Q: What does DFT (r2SCAN) give for an O atom (bonded to 1 In and 2 Ga; 3.51 Å from the defect) at an O vacancy (charge +2; the missing O was bonded to 2 In and 2 Ga; nearest metals In at 2.3 Å, Ga at 2.5 Å, In at 2.6 Å, Ga at 3.0 Å and Ga at 3.3 Å) in amorphous InGaZnO4 of low density (5.53 g/cm³) (remark: such values missed their lab check; a learned potential made the glass)?
A: The quadrupole coupling C_Q of ¹⁷O is 5.63 MHz and the field-gradient asymmetry η is 0.69.